When a Xe atom (no bond to the surface) of reacted XeF2 (split into Xe (with no bond to the surface) and 2 × F (on Si)) on dimerized Si(100) (2×1) with a monolayer of H, one on each dimer atom (surface concentration Γ = 0.85 nm⁻²) is calculated with HSE06 ΔSCF on r2SCAN+rVV10 geometries (remark: not checked against measurements; other products may be lower), the Xe 3d5/2 CLS relative to Xe coordinated to 2 F in an isolated XeF2 molecule is -4.70 eV. When the reaction O-Zr(C5H5)(NMe2)2* + H2O + H2O → O-Zr(C5H5)(NMe2)(OH)* + HNMe2 + H2O (co-reactant's ligand exchange; following O-H* + ZrCp(NMe2)3 → O-Zr(C5H5)(NMe2)2* + HNMe2; the grafted Zr is bonded to one O of the surface) on α-cristobalite SiO2(101) terminated by 4.9 non-geminal single silanol groups per nm² (1.63 nm² slab cell) is calculated with RPBE//r2SCAN+rVV10 (remark: r2SCAN+rVV10 missed its lab check on barriers; a higher saddle may lie on the way), the activation barrier from the adsorbed state is 1.04 eV, the transition-state energy relative to the separated reactants is 0.56 eV, the reverse barrier from the adsorbed products is 0.90 eV and the effective energy barrier including the desorption step (largest climb from any state to any later state) is 1.04 eV. When the reaction Zn-O + H2O → Zn-OH + H-O of one molecule with one Zn-O bond in amorphous Zn2SiO4 (at one 2.09 Å bond picked for a low product, with the attacked Zn bonded to 4 O, and the leaving O to 1 Si and 2 Zn at angles of 97° and 137° to the bond, in the product) is calculated with r2SCAN+rVV10 (remark: a learned potential made the glass; other bonds change too), the attacked-Zn Bader charge is 1.34 e, the AIM charge on the departing oxygen atom is -1.45 e, the Bader charge of the molecule-derived O is -1.26 e and the partial charge (Bader) on the transferred H is 0.66 e. We ran r2SCAN+rVV10 on the system of one Ne atom and a single unsupported 1H-MoSe2 sheet without defects (at the penetration transition state) and found that its distance d from the membrane midplane is 0.78 Å, its Ne Bader charge is -0.14 e, its distance d(Ne–Mo) from the guest Ne to the sheet's closest Mo is 2.27 Å, its pore expansion (mean in-plane displacement of the nearest atoms away from the guest) is 0.23 Å, its largest atomic shift in the 2D host lattice is 0.37 Å and its substrate deformation energy is 2.21 eV. We ran r2SCAN molecular dynamics on a recoiling O atom in Al2O3 (corundum structure, bonded to 4 Al, 190-atom cell at 0 K, kicked about 3° off [0001], 49° from pointing at a bonded neighbour, on a line that passes 0.3 Å from the O atom 4.3 Å ahead) and found that its maximum displacement of the primary knock-on atom after a recoil of 32.6 eV is 3.83 Å and its maximum displacement of the primary knock-on atom after a recoil of 35.7 eV is 4.33 Å. When m-ZrO2 (space group P21/c) with substitutional Al at 3.12% and Ga at 3.12% of cation sites plus charge-compensating vacancies at 1.56% of O sites (cell and ions relaxed to zero stress, single Zr30AlGaO63 SQS cell) is calculated with r2SCAN+rVV10, the monoclinic angle β is 99.2 deg and the volume per cation site is 34.87 Å³. We ran RPBE//r2SCAN+rVV10 on the reaction Hf* + 4 F* + 4 Al(CH3)3(g) → Hf vacancy + Hf(CH3)4(g) + 4 AlF(CH3)2(g) at a top Hf atom (originally bonded to 5 F and 1 O) on amorphous-phase HfO2, θ(F) = 6.7 nm⁻² (lateral cell area of 1.19 nm²) (remark: r2SCAN+rVV10 missed its lab check on which materials etch; one patch of a glass that a learned potential made; the surface is metastable, as it has a lower form) and found that its overall reaction energy per atom removed is 2.84 eV. When an O atom (bonded to 1 In, 2 Ga and 1 Zn; 2.93 Å from the defect) at an O vacancy holding two H (charge +2; as one H on metal and a hydroxyl; the missing O was bonded to 2 Ga and 1 Zn; nearest metals Ga at 1.8 Å, Ga at 1.9 Å, Zn at 2.5 Å, Zn at 3.9 Å and Ga at 3.9 Å) in InGaZnO4 (amorphous) is calculated with r2SCAN meta-GGA (remark: not checked against measurements; a learned potential made the glass; without the cell's charged background, about 0.2 eV higher per unit of positive charge; with the core hole its sign may differ), the initial-state O 1s core-level shift (CLS) from the mean O binding energy in the defect-free film is 0.64 eV and the ΔE_B(O 1s, initial state) with respect to the same site in the defect-free cell is 0.12 eV. When a freestanding (110) thin film (t = 1.77 nm) of Ir (Fm-3m) (13 monolayers) is calculated with RPBE on rescaled r2SCAN geometries (remark: this method missed its lab check on elements' work functions), the workfunction ϕ is 4.79 eV. When rock salt GaN with Zn on 4.17% of the cation sites and Ti on 4.17% of the cation sites (stress-free, one quasi-random Ga44Zn2Ti2N48 cell) is calculated with r2SCAN+rVV10 (remark: not checked against measurements), the lattice parameter a is 4.218 Å. When the formation of surface-bound Al(Me-amd) and N(CH3)2 species from adsorbed Al(N(CH3)2)(Me-amd) on the Al/Ir-terminated IrAl(110) facet (Me-amd: N,N'-dimethylacetamidinate) is calculated with rev-vdW-DF2 (remark: this method puts whole depositions too far uphill), the reaction energy with each species adsorbed separately is 0.37 eV. When the gas-phase dissociative ionization e⁻ + YMeCl2 → YCl2 + CH3⁺ + 2 e⁻ is calculated with PBE0-D3(BJ)//ωB97X-D3(BJ) (remark: not checked against measurements), the thermodynamic energy threshold E_thr at 0 K is 12.81 eV. When Ag_i migration in ZnO (path: the lowest for long-range travel within one plane, charge +1) is calculated with HSE06 hybrid DFT (remark: a rival form or path lies close; not checked against measurements), the activation volume for migration (positive when the barrier increases with pressure) is 2.9 Å³, the dE_m/dε for in-plane biaxial strain, (001) plane (ε > 0 in tension) is -40 meV/% and the dE_m/dε (uniaxial stress ∥ [100], tensile ε > 0) is -11 meV/%. We ran ωB97M-V//ωB97X-D3(BJ) on the gas-phase dissociation Rh(CO)2(NO)⁺ → Rh(CO)(NO) + CO⁺ (remark: not checked against measurements; unsure, as CCSD(T) disagrees) and found that its dissociation energy at 0 K is 7.37 eV. We ran CCSD(T)//ωB97X-D3(BJ) on the gas-phase ion-pair formation e⁻ + MgCl(NHMe) → MgCl⁻ + NHMe⁺ (rearranged) + e⁻ (remark: not checked against measurements) and found that its thermodynamic energy threshold E_thr at 0 K is 7.58 eV. We ran ωB97M-V//ωB97X-D3(BJ) on the gas-phase dissociation IrCp(CO)(NCMe) → IrCp(CO) + MeCN (NCMe: acetonitrile) (remark: not checked against measurements; a ground state's spin is unsure) and found that its bond dissociation energy at 0 K is 1.58 eV. We ran PBEsol ΔSCF on r2SCAN+rVV10 geometries on a C atom (bonded to 3 C and Ru; one of 2 alike) of intact adsorbed tricarbonyl(2,3-dimethylbutadiene)ruthenium on clean W(110) (surface concentration Γ = 0.88 nm⁻²) (remark: not checked against measurements; at best metastable, as a reacted form is lower; a charge-transfer final state, so the main line may lie higher) and found that its core-level C 1s binding-energy shift (relative to C bonded to 3 C and Ru in gaseous Ru(dmbd)(CO)3, after adding the adsorbate-free surface's work function) is -1.14 eV. We ran r2SCAN+rVV10 on the etch step (*Si)GeF3 + *Si-F → *Si + *Si + GeF4(g) (GeF4 leaving, with a neighbour's F; once the site has reacted with 2 F2) on Si0.5Ge0.5(100)-(2×1), with one F on each dimer atom (at a site where one Ge atom starts bonded to F at 1.70, F at 1.74, F at 1.75, Si at 2.38 Å, 1.22 nm² cell) (remark: this method missed its lab check on barriers; a higher saddle may lie on the way; a lower path may exist; one random arrangement of the alloy; other bonds change too; the saddle covers only a later part of the step; the saddle covers only part of the step) and found that its reverse activation energy from an intermediate is 0.85 eV. We ran rev-vdW-DF2//r2SCAN+rVV10 on the reaction [C5H7O2]* + Ru(tmm)(CO)3 → [C5H7O2]Ru(tmm)(CO)2* + CO (Ru(tmm)(CO)3 = tricarbonyl(trimethylenemethane)ruthenium) at a full inhibitor layer of acetylacetone (enol) (bound by Hacac + OH* → C5H7O2* + H2O; 2.0 per nm²), less one molecule per cell, on amorphous TiO2 with 4.1 OH/nm² (lateral cell area: 1.46 nm²) (remark: not checked against measurements; an unconfirmed saddle; one patch of a glass that a learned potential made) and found that its transition-state energy relative to the separated reactants is 1.40 eV and its E_a from the adsorbed state is 2.02 eV. We ran r2SCAN+rVV10 on the reaction C6H6N* + H2O → aniline + OH* at a full inhibitor layer of aniline (bound by aniline → C6H6N* + ½ H2; 2.6 per nm²) on clean Mo(110) (lateral cell area: 1.54 nm²) (remark: this method missed its lab check on layers' densities and losses) and found that its E_a from the adsorbed state is 1.20 eV, its transition-state energy relative to the separated reactants is 0.91 eV, its ΔE_r for forming the adsorbed products from the non-interacting reactants is 0.42 eV, its energy of the separated products relative to the separated reactants is 2.07 eV, its overall energy change from isolated reactants to isolated products (with annealing of the surface) is 1.45 eV and its energy of desorption of the volatile product is 1.65 eV. We ran r2SCAN meta-GGA on an In atom (neighbours O at 2.10, 2.11, 2.12, 2.12 and 2.17 Å; nearest metal In at 3.03 Å) in a-In–Ga–Zn–O with cation ratio In:Ga:Zn = 5:1:3 (melt-quench model no. 2, without defects) (remark: not checked against measurements; a learned potential made the glass) and found that its initial-state In 1s core-level shift (CLS) from the mean In binding energy in the defect-free film is -0.03 eV. We ran r2SCAN meta-GGA on La-doped wurtzite GaN with La on 33.3% of cation sites ((0001) film, ε_xx = ε_yy = +2%, single SQS cell (Ga32La16N48), single ferroelectric domain) (remark: not checked against measurements) and found that its piezoelectric tensor element e31 is -0.80 C/m2, its piezoelectric tensor element e15 is -0.52 C/m2 and its e31,eff of a substrate-clamped thin film is -1.30 C/m2. We ran r2SCAN + Boltzmann transport on Al-terminated θ-CuAl2(110) with 8.0 F atoms per nm², deposited at random and annealed (mean of 2 samples, cut with its top layer 1.35 Å above the next (Al) layer, termination variant 1, 163 Å² surface cell) (remark: this method missed its lab check on pure metals) and found that its drift-momentum loss fraction 1 − p on electron scattering (specular = 0) is 0.710, its surface-scattering contribution to the resistivity–thickness product per surface, thick-film limit, averaged over current directions is 9.29 μΩ cm nm, its Δρ·d per surface, thick-film limit, I ∥ [001] is 8.44 μΩ cm nm and its Δρ·d per surface, thick-film limit, I ∥ [1-10] is 10.15 μΩ cm nm. We ran r2SCAN+rVV10 on wurtzite AlN with Sc on 8.33% of the cation sites ((0001) film at -3% biaxial strain, one quasi-random Al44Sc4N48 cell) and found that its mean basal-plane Born effective charge of Al (⊥ c) is 2.54 e, its average Born effective charge of Al along the c axis is 2.68 e, its mean basal-plane Born effective charge of Sc (⊥ c) is 3.00 e, its average Born effective charge of Sc along the c axis is 3.09 e, its mean basal-plane Born effective charge of N (⊥ c) is -2.58 e and its average Born effective charge of N along the c axis is -2.71 e.